Calculated properties

Q: What does LDA give for the TiIr2RhAl4(11-20) surface [R-3m] (thickness t = 10.7 Å) (remark: not the ground state; doubtful: it includes the strain energy of another functional's geometry)?
A: The specific surface energy is 1.97 J/m².

Q: What does optB86b-vdW give for the Mn2TiS4(110) surface [C2/m] (thickness t = 9.4 Å) (remark: doubtful: it includes the strain energy of another functional's geometry)?
A: The specific surface energy is 0.93 J/m².

Task: estimate the r2SCAN result for the Ru3Pt2Ni(010) surface [Cm] (thickness t = 8.1 Å) (remark: doubtful).
Answer: specific surface energy 2.62 J/m²

Q: What does HSE06 give for the Cu8In(110) surface [I4/mmm] (thickness t = 11.0 Å) (remark: doubtful: it includes the strain energy of another functional's geometry)?
A: The specific surface energy is 1.48 J/m².